Simulation summary

MgVO3 (space group Cmcm)
functional: r2SCAN+U, with HSE06's ε∞
ω_max(Γ) with LO–TO splitting: 1084 cm⁻¹
static birefringence Δn(0): 0.442

orthorhombic Gd2ReC2(010) (space group Pnma)
functional: r2SCAN+rVV10
surface energy γ: 1.58 J m-2

hexagonal Ca3AlN3 (space group P6_3/m)
functional: HSE
lattice thermal conductivity κ_a at 300 K (Boltzmann transport, HSE06 hybrid functional): 6.74 W m-1 K-1
lattice thermal conductivity along the b axis at 300 K from the Boltzmann transport equation with HSE06: 6.74 W m-1 K-1
c-axis lattice thermal conductivity at 300 K from the Boltzmann transport equation with HSE06: 9.38 W m-1 K-1
phonon MFP at 50% of cumulative κ_L at 300 K from the HSE06 Boltzmann transport equation: 36.1 nm
average isotopically pure lattice thermal conductivity at 300 K (BTE, HSE06): 7.70 W m-1 K-1
4ph share of the total scattering rate of heat-carrying phonons at 300 K (HSE06 phonon BTE): 4.5 %

hexagonal BaCdOTe (space group P6_3mc)
functional: r²SCAN
density ρ: 5.75 g/cm3
E_compound − E_competing phases: -45 meV/atom
cohesive energy: 3.80 eV atom⁻¹